First-principles data

Q: What does RPBE//rev-vdW-DF2 give for the N2/TiSi(210) adsorption system (Si-terminated surface, crystal axes chosen so that b < c < a) (remark: the same calculation in rev-vdW-DF2 missed its lab check on binding energies)?
A: The adsorption free energy in the harmonic approximation at 200 °C and 10 Pa is 0.78 eV, the adsorption free energy in the harmonic approximation at 300 °C and 10 Pa is 0.99 eV and the adsorption free energy in the harmonic approximation at 400 °C and 10 Pa is 1.20 eV.

Q: What does r2SCAN+rVV10 give for the reaction AsH3(g) → AsH2* + H* (dissociative adsorption) at the two atoms of one dimer (bare Ge and bare Ge) on clean Ge(001)-2×1 with +1.5% in-plane biaxial strain (surface supercell of 2.64 nm²)?
A: The d(As–Ge) at the TS (bond formed) is 2.48 Å, the d(H–Ge) at the TS (bond formed) is 2.01 Å, the TS bond length of the As–H bond that is cleaved is 1.70 Å and the lower bound on the size of the imaginary frequency along the reaction coordinate at the TS is 841 cm⁻¹.